Simulation summary

crystal, space group, system, method, remark, result
Hg₄Cd₃Se₂Te₅, "R3m, no. 160", -, PET-OMAD-S (machine-learned potential), -, GH 12.40 GPa; E_Hill 33.90 GPa; elastic modulus C11 63.67 GPa; elastic modulus C12 34.04 GPa; elastic modulus C13 29.59 GPa; elastic modulus C33 68.68 GPa
Ca₃SeTe₂, "P-3m1, no. 164", -, SevenNet-0 (machine-learned potential), -, GH 21.01 GPa; E_Hill 53.98 GPa; elastic modulus C11 68.04 GPa; elastic modulus C12 27.24 GPa; elastic modulus C13 29.92 GPa; elastic modulus C33 66.24 GPa
Nb₂Co₂GaBi, "I-42d, no. 122", -, MACE-MPA-0 (machine-learned potential), -, GH 72.38 GPa; E_Hill 190.6 GPa; elastic modulus C11 272.1 GPa; elastic modulus C12 120.0 GPa; elastic modulus C13 122.0 GPa; elastic modulus C33 288.7 GPa
ordered Sn₀.₄₃₇₅Ge₀.₄₃₇₅Si₀.₁₂₅, "P3m1, no. 156", -, SevenNet-l3i5 (machine-learned potential), -, GH 18.34 GPa; E_Hill 49.26 GPa; elastic modulus C11 75.97 GPa; elastic modulus C12 37.89 GPa; elastic modulus C13 39.10 GPa; elastic modulus C33 86.32 GPa
CeOI₂, "R3m, no. 160", -, rev-vdW-DF2, -, GH 17.38 GPa; E_Hill 45.35 GPa; elastic modulus C11 117.3 GPa; elastic modulus C12 61.91 GPa; elastic modulus C13 10.35 GPa
Ba₂CuP₂, "Cmc2₁, no. 36", -, PET-MAD-S 1.6 (machine-learned potential), -, GH 23.31 GPa; E_Hill 59.40 GPa; νH 0.274; longitudinal sound velocity vl (polycrystalline) 4.051 km s⁻¹; polycrystalline shear wave velocity 2.260 km s⁻¹; Debye temperature from elastic constants 243.5 K
Er₂NO, "R-3m, no. 166", -, SevenNet-l3i5 (machine-learned potential), not the ground state, GH 90.56 GPa; E_Hill 230.2 GPa; elastic modulus C11 294.3 GPa; elastic modulus C12 110.0 GPa; elastic modulus C13 108.2 GPa; elastic modulus C33 267.0 GPa
C7H5As, Pc, -, PET-OMAD-S+D3(BJ) (machine-learned potential), -, GH 3.85 GPa; E_Hill 10.10 GPa; νH 0.312
Na₂PdCl₆, "R-3, no. 148", -, PET-MAD-S 1.6+D3(BJ) (machine-learned potential), -, GH 10.90 GPa; E_Hill 27.68 GPa; elastic modulus C11 41.42 GPa; elastic modulus C12 14.82 GPa; elastic modulus C13 11.96 GPa; elastic modulus C33 25.69 GPa
ordered Si₀.₅Ge₀.₅, "P6₃mc, no. 186", -, PBEsol, -, GH 57.24 GPa; E_Hill 139.1 GPa; elastic modulus C11 165.3 GPa; elastic modulus C12 46.43 GPa; elastic modulus C13 31.23 GPa
Lu3NiGa2Mg3, P-62m, -, PET-OMat-S (machine-learned potential), -, GH 33.17 GPa; E_Hill 84.93 GPa; elastic modulus C11 103.1 GPa; elastic modulus C12 30.41 GPa; elastic modulus C13 58.42 GPa; elastic modulus C33 79.07 GPa
NbCo2B4, Immm, on the lattice of CrCo2B4, PET-OMat-S (machine-learned potential), -, GH 231.2 GPa; E_Hill 592.2 GPa; νH 0.281; longitudinal sound velocity vl (polycrystalline) 9.826 km s⁻¹; polycrystalline shear wave velocity 5.424 km s⁻¹; Debye temperature from elastic constants 912.5 K